Calculated properties

Fm$\bar{3}$m YN(100)/Pnma NdScO$_{3}$(101) interface by r2SCAN+rVV10 => work of separation (WoS) 1.45 J m⁻², minimum interfacial distance 2.23 Å, interface dipole potential 0.294 eV
Fm$\bar{3}$m Pt(100)/Pnma FeB(001) interface, lattice match 2 by r2SCAN+rVV10 => work of separation (WoS) 5.29 J m⁻², minimum interfacial distance 2.04 Å, ΔΦ (Pt relative to FeB) 1.08 eV
I4/mcm Fe$_{2}$B(001)/Pna2$_{1}$ ZnSiN$_{2}$(010) interface by r2SCAN+rVV10 (remark: this method failed a lab check: work of separation) => work of separation (WoS) 3.17 J m⁻²
Fm$\bar{3}$m Na$_{2}$Te(111)/F$\bar{4}$3m GaSb(111)A interface by r2SCAN+rVV10 => work of separation (WoS) 0.405 J m⁻², minimum interfacial distance 3.03 Å, interface dipole potential -1.53 eV